## clean In-adatom InN(0001)-(2×2) surface, neutral B atom on In's site, 1.30 nm² cell
r2SCAN+rVV10 results
remark: this method missed its lab check; includes a rearrangement of the surface
energy of segregation from the 5th atomic layer into an adatom's place (negative when favoured): 0.32 eV
ΔE(5 → 1, adatom-bearing site) for segregation between atomic layers (negative if favourable): -1.47 eV